Calculated properties

Pb solute at the Σ9(114)[1-10] STGB in bcc Mo, substitutional at the most open Mo site, one solute per 0.84 nm² by r²SCAN (remark: this method missed its lab check) -> segregation energy from a substitutional site in bulk Mo (negative if bound) -1.90 eV
rutile SnO2 (space group P42/mnm), F on O's site next to In on Sn's site, in its lowest form at each charge by HSE (remark: the supercell may bias an open shell's anisotropy; not checked against measurements) -> transition level above the valence band top at a hydrostatic volume change of -1.5% (+1/0) 0.230 eV, transition level above the valence band top at a hydrostatic volume change of +1.5% (+1/0) 0.271 eV, transition level above the valence band top at -2% biaxial strain in the (001) plane (+1/0) 0.235 eV, transition level above the valence band top at +2% biaxial strain in the (001) plane (+1/0) 0.279 eV, transition level above the valence band top at -1% strain under uniaxial stress along [100] (+1/0) 0.250 eV, transition level above the valence band top at +1% strain under uniaxial stress along [100] (+1/0) 0.256 eV
Pb2ZrTiO6 (space group R3m), Fe on Zr's site by DD-RSH-CAM (remark: less sure for a partly filled d or f shell; the carriers may be the host's own; a charge may not be stable; this method missed its lab check) -> transition level above valence band (-2/-3) 3.26 eV, transition level below conduction band (-2/-3) 1.15 eV, transition level above valence band (-3/-4) 3.52 eV, transition level below conduction band (-3/-4) 0.90 eV
the reaction CHC* → C2* + H* on Si-terminated NbSi2(10-12) precovered with 11.7 Si per nm², 1.53 nm² cell by harmonic transition-state theory on rev-vdW-DF2 (remark: this method missed its lab check on clean surfaces' barriers; the surface itself rearranges; the layer has a lower arrangement that the search missed; the barrier may be too high, as the path starts above the reactants' lowest state; a lower path, on which other bonds change too, may exist) -> log10 of the forward rate constant in s⁻¹ (200 °C) -5.3, log10 of the forward rate constant in s⁻¹ (300 °C) -1.9, log10 of the forward rate constant in s⁻¹ (400 °C) 0.5
Si, S–Se complex (S$_{Si}$–Se$_{Si}$), +2 charge state, C_3v configuration by HSE06 at r2SCAN's lattice -> mean distance from S to 3 Si neighbours (for the defect's S, 64-site cell, one k-point) 2.280 Å
freestanding (112)-oriented tetragonal HfO$_{2}$ (P42/nmc) thin film with a thickness of 10 cation layers, Miller indices referred to a 3.6 × 3.6 × 5.2 Å cell, clean surface by r2SCAN+rVV10 (remark: not checked against measurements; it may have no barrier to the lower form; only metastable) -> spacing between cation layers 1 and 2 (counted from the surface, mean of both faces) 1.477 Å, spacing between cation layers 3 and 4 (counted from the surface, mean of both faces) 1.746 Å, spacing between cation layers 4 and 5 (counted from the surface, mean of both faces) 1.833 Å, spacing between cation layers 5 and 6 (counted from the surface, mean of both faces) 1.794 Å
β-Si$_{3}$N$_{4}$(0001) with NH$_{2}$ and NH coverages of 6.0 and 6.0 nm⁻², etch step (*N)2(*NH)SiBr + HF(g) → (*N)2(*NH)SiF + HBr(g) (HF replacing Br), computational cell spanning 1.50 nm² in the surface plane by RPBE//r2SCAN+rVV10 (remark: not checked against measurements) -> adsorption energy before reaction (negative if bound) -0.47 eV
surface step Al(CH$_{3}$)$_{2}$Br* → Al(CH$_{3}$)Br* + CH$_{3}$* on Al-terminated ZrAl$_{3}$(110) with the D0₂₃ structure by r2SCAN+rVV10//rev-vdW-DF2 (remark: the same calculation in rev-vdW-DF2 missed its lab check; no saddle, as the path falls straight to the products; the top lies below the separated reactants or products) -> energy of the proposed path's top above the adsorbed reactant -0.01 eV, energy of the proposed path's top relative to the gas-phase reactant -1.68 eV
ordered In$_{0.5}$Al$_{0.5}$P (space group P-4m2), O in an interstitial position (O$_{i}$), chemical potentials referenced to the elemental phases by HSE (remark: a lower state may be missing; not checked against measurements) -> formation energy with Fermi level in mid gap -2.04 eV, most stable charge with Fermi level in mid gap 0.00 e, formation energy with Fermi level at valence band top (charge 0) -2.04 eV, formation energy with Fermi level at valence band top (charge -2) 1.46 eV
amorphous In-Ga-Zn oxide (In:Ga:Zn = 3:2:1), O atom (bonded to 2 In and 2 Ga at 1.84 to 2.51 Å), defect-free, quenched sample 4 by r²SCAN (remark: such values missed their lab check; a learned potential made the glass; the sign means little, as η is near 1) -> quadrupole coupling C_Q of ¹⁷O -3.24 MHz, field-gradient asymmetry η 0.95
hydroxylated bixbyite In$_{2}$O$_{3}$(111) surface with a bridging OH density of 3.4 nm⁻², reaction O-H* + GaCl3 → O-GaCl2* + HCl (first ligand exchange), cell cross-section 1.78 nm² parallel to the surface by ωB97M-V//r2SCAN+rVV10 (remark: not checked against measurements) -> adsorption energy before reaction (negative if bound) -2.73 eV
gaseous WCl5(py), name: pentachloro(pyridine)tungsten by G0W0@ωB97X-D3(BJ)//ωB97X-D3(BJ) (remark: not checked against measurements) -> binding energy of occupied level 1 (counted from the highest, with levels of like energy grouped) 8.1 eV, binding energy of occupied level 2 (counted from the highest, with levels of like energy grouped) 10.4 eV, binding energy of occupied level 3 (counted from the highest, with levels of like energy grouped) 10.6 eV, binding energy of occupied level 4 (counted from the highest, with levels of like energy grouped) 10.8 eV, binding energy of occupied level 5 (counted from the highest, with levels of like energy grouped) 11.0 eV, binding energy of occupied level 6 (counted from the highest, with levels of like energy grouped) 11.4 eV
P-covered Rh(100) surface (atomic P adlayer), 1.16 nm² of surface per periodic cell by RPBE//rev-vdW-DF2 -> mean formation energy per adsorbate (0.9 per nm², against PH3(g) and H2(g)) -2.50 eV, mean formation energy per adsorbate (2.6 per nm², against PH3(g) and H2(g)) -2.48 eV, mean formation energy per adsorbate (5.2 per nm², against PH3(g) and H2(g)) -2.39 eV, mean formation energy per adsorbate (6.0 per nm², against PH3(g) and H2(g)) -2.36 eV, mean formation energy per adsorbate (7.7 per nm², against PH3(g) and H2(g)) -2.08 eV, mean formation energy per adsorbate (8.6 per nm², against PH3(g) and H2(g)) -1.88 eV
metal-ferroelectric-metal stack of (111)-oriented Pca2_1 Hf$_{0.5}$Zr$_{0.5}$O$_{2}$ and Pt(111) electrodes at zero bias, 6 cation planes thick, ordered alloy, fcc Pt strained to fit the film, abrupt single-domain model, polarization counted from cubic fluorite, with Nb in place of all the outermost cations and 1/2 O added for each outermost cation at its top interface, at the bottom electrode by TASK on r2SCAN+rVV10 geometries (remark: the same calculation in r2SCAN+rVV10 missed its lab check; an electrode reconstructed; rough, as the potential in the film isn't linear; includes any change in the interface's bonding) -> change in the electron barrier on polarization switching (pointing away from the electrode minus toward it) 0.10 eV
(110)-cut slab of B1-ZnO (Fm-3m) with 10 cationic layers and vacuum on both sides, 2 by 2 cell, each surface having taken up 3 HF for every 51 Å² by r2SCAN+rVV10 (remark: not checked against measurements) -> surface energy (mean of both faces, relative to the crystal and free HF at 0 K) -0.30 J/m2, energy relative to the bulk wurtzite (P63mc) phase and free HF at 0 K 99.5 meV per cation, energy of the crystal that it was cut from relative to the bulk wurtzite (P63mc) phase 148.0 meV per cation, energy change from the bare film (per HF taken up, negative if favorable) -2.479 eV
bare Al(111) surface, O atom (bonded to Ru, and to Al of the surface; one of 3 alike) of intact adsorbed RuO4, adsorbed at an areal density of 0.91/nm² by RPBE ΔSCF on r2SCAN+rVV10 geometries (remark: not checked against measurements; at best metastable, as a reacted form is lower) -> core-level O 1s binding-energy shift (relative to O bonded to Ru in gaseous RuO4, after adding the adsorbate-free surface's work function) -5.70 eV
Ba$_{4}$Zr$_{3}$O$_{10}$ in the Ruddlesden-Popper structure, (001) film at +2% biaxial strain, space group Cmce, the ideal Ruddlesden-Popper cell's axes a ≤ b, single domain at 0 K and fixed strain by DFT-LDA (remark: not checked against measurements; its symmetry isn't settled) -> lowest principal static permittivity 24.3, middle principal static permittivity 64.4, highest principal static permittivity 169
alpha-Al$_{2}$O$_{3}$, C–Ca complex (C$_{O}$–Ca$_{Al}$), charge -1, spin 1, about C1 symmetry, nucleus: Al with 5 O at 1.87 to 2.03 Å and 1 C at 1.91 Å, 1.91 Å from the atom with the most spin by HSE -> quadrupole coupling eQVzz/h of ²⁷Al -13.4 MHz, field-gradient asymmetry η 0.31, net spin on the atom (in its Voronoi cell) 0.009 electrons, net s spin on the atom (in its PAW sphere) -0.007 electrons, net p spin on the atom (in its PAW sphere) -0.006 electrons, net d spin on the atom (in its PAW sphere) 0.006 electrons
SiO2 on the polar faces of GaN, Ga atom (bonded to 2 N at 1.89 to 1.95 Å and 2 O at 1.98 to 2.00 Å; bonded to the added O; 0.8 Å into the GaN from the interface at the Ga face (0001) of GaN) at an N vacancy with added O (charge +1; 1.3 Å into the GaN from the interface at the Ga face (0001) of GaN) in a stack by r2SCAN ΔSCF on HSE06 geometries (remark: atoms' shifts narrowly missed their lab check; one small model of the interface) -> core-level Ga 2p binding-energy shift (relative to the mean line inside the GaN without the defect) 1.55 eV
H3O⁺-promoted hydrolysis of the Si–N bond of the Si3N4 model cluster SiF3-NHSi(OH)3 in water, 1 M etchant, 3 more waters treated explicitly, associative channel by LC-ωPBE-D3(BJ)/SMD//B3LYP-D4 (remark: this method missed its lab check) -> Gibbs energy of the reactant complex relative to the separated reactants (25 °C) 32.9 kJ/mol, Gibbs energy of the first transition state relative to the separated reactants (Si-O forms, 25 °C) 56.3 kJ/mol, Gibbs energy of the first intermediate relative to the separated reactants (adduct, 25 °C) 44.1 kJ/mol, Gibbs energy of the second transition state relative to the separated reactants (H transfer, 25 °C) 53.9 kJ/mol, Gibbs energy of the second intermediate relative to the separated reactants (adduct, 25 °C) 54.4 kJ/mol, Gibbs energy of the third transition state relative to the separated reactants (H transfer, 25 °C) 53.4 kJ/mol
Ti(CH$_{3}$)Cl$_{3}$ + SiH$_{2}$I$_{2}$ → TiCl$_{3}$I + SiH$_{2}$ICH$_{3}$ ligand-exchange transition state in the gas phase, on the S = 0 spin surface by ωB97X-D3(BJ) -> Ti-C distance (breaking bond) 2.35 Å, Ti-C Mayer bond order (breaking bond) 0.48, Si-I distance (breaking bond) 2.56 Å, Si-I Mayer bond order (breaking bond) 0.80, Ti-I distance (forming bond) 2.80 Å, Ti-I Mayer bond order (forming bond) 0.63
thermal ALD of Ni on an Ni(111) substrate with sequential NiCp(NO) and HCOOH exposures, NiCp(NO) first, doses: 10 Pa for 2 s then 100 Pa for 10 s, with 5 s purges by a mean-field microkinetic model on optB88-vdW//rev-vdW-DF2 (worse than guessing on published processes) (remark: this model missed its lab check; the model has no sink for the precursor's carbon, so any that stays limits growth; no growth of Ni, with solid Ni3N (which is unstable to its elements at 300 °C, and so stands for an impure film) favoured; that may be false, as this functional puts deposition too far uphill) -> net Ni growth per cycle (100 °C) 0.00 atoms/nm²
Ge, Ga–Si complex (Ga$_{Ge}$–Si$_{Ge}$), at the measured lattice, charge -1, atom: Ga with 1 Si at 2.38 Å and 3 Ge at 2.43 Å, part of the defect by PBEsol ΔSCF on r2SCAN geometries (remark: such values missed their lab check, which had only other elements; one k-point can split like atoms by about 0.3 eV) -> core-level Ga 2p binding-energy shift (relative to Ga on Ge's site at charge -1) -0.02 eV
low-cristobalite SiO$_{2}$(101) carrying 4.9 single (Q³) SiOH groups per 100 Å², reaction O-GaCl2* + H2O → O-GaCl(OH)* + HCl (co-reactant's ligand exchange; following O-H* + GaCl3 → O-GaCl2* + HCl; the grafted Ga is bonded to one O and one OH of the surface), calculated in a cell of 1.63 square nanometers by HSE06-D3(BJ)//r2SCAN+rVV10 (remark: r2SCAN+rVV10 missed its lab check on barriers; a higher saddle may lie on the way) -> activation barrier (from the adsorbed state) 1.42 eV, transition-state energy (relative to the separated reactants) 0.50 eV, reverse barrier (from the adsorbed products) 0.20 eV, overall barrier (largest rise from any state to a later one, desorption included) 1.43 eV